First-principles data

r²SCAN+D3(BJ)-ATM gives Sr₂CuP₂O₈ (001) in C2/m (6.3 Å thick film) (remark: not the ground state) an ionization energy of 5.97 eV.
HSE12+SOC predicts that an ultrathin sheet of HgB₂C₈N₈ in P-3m1 (1L) has an ionization energy of 10.96 eV.
r²SCAN+D3(BJ)-ATM gives BaGeAs₂ (110) in I-42d (15.8 Å thick film) an ionization energy of 3.80 eV.
WC gives ScAsTe (010) in Pnma (7.8 Å thick film) an ionization energy of 4.62 eV.
DFT (PBEsol) gives LiAlTe₂ (110) in I-42d (6.7 Å thick film) an ionization energy of 5.61 eV.
HSE06 hybrid DFT gives ZnSnO₃ (010) in Pnc2 (7.8 Å thick film) an ionization energy of 6.74 eV.
DFT (PBEsol) predicts that Li₂SnF₆ (001) in P4₂/mnm (18.4 Å thick film) has an ionization energy of 8.65 eV.
HSE06 hybrid DFT predicts that InCdTiCl₆ (11-20) in P312 (6.6 Å thick film) has an ionization energy of 6.42 eV.